Calculated properties

compound  space group  system  theory  calculated VBM–CBM gap [eV]
GeSi2O6  C2  +2% strain applied along the [001] axis  GW (G0W0 from PBEsol)  7.61
AgAl  Pmmn  +2.4% biaxial strain in (010), no Poisson relaxation  r²SCAN  0.00
Ba2TiSnO6  P4/mmm  -  HSE06  3.96
Al2NP  P3m1  -4.5% biaxial strain in (0001), no Poisson relaxation  PBEsol  0.00
GaNbS4  -  2D sheet  PBEsol  0.00
ordered W0.25Mo0.75S2  Imm2  -2% strain applied along the [001] axis  TPSS  0.94
Cd2ZnTe3  Imm2  (010) in-plane biaxial strain of -3%  LDA  0.77
PbSnI4  R-3m  +0.5% biaxial strain in the (0001) plane  LDA  1.77